Calculated properties

Lu2Ni12As7 [P-6] by DFT (r2SCAN) -> ρ_calc 9.35 g/cm3, E_coh per atom 4.55 eV atom⁻¹, DOS at EF 0.52 per eV per atom
MnO2H [C2/m] by DFT (r2SCAN) -> largest atomic magnetic moment 3.25 Bohr magnetons, net magnetization 0.00 T, energy advantage of parallel spin alignment over the best alternative arrangement -60 meV per magnetic atom
SrCu2O3 [Cmmm] by PET-OMat, Reuss's bound at 300 K (on a structure that the potential relaxed and DFT didn't) -> MLIP-predicted bulk modulus (Reuss average) at 300 K 82 GPa
Li4SiS4 [Pnma] by DFT (r2SCAN) -> ρ_calc 1.86 g/cm3, energy above the convex hull of competing phases -32 meV/atom, E_coh per atom 3.87 eV atom⁻¹ [experimental value: density 1.864 g/cm³ (orthorhombic, calculated from X-ray cell)]
ErHTe [P-6m2] by r2SCAN+rVV10 -> modulus of rigidity (G) 61 GPa, E-modulus 147 GPa
SnS [P2_13] by DFT (PBE) -> E_f -0.42 eV atom⁻¹ [experimental value: SnS (Pnma): formation enthalpy -100 kJ/mol (298 K)]
Mn2Co3NiSi2 [Pn-3m] by DFT (r2SCAN) -> volume 11.1 A^3/atom
TlBiSn2S6 [Pmn2_1] by r2SCAN+rVV10 -> ρ_calc 6.01 g/cm3, energy above the convex hull of competing phases 13 meV/atom, E_coh per atom 3.53 eV atom⁻¹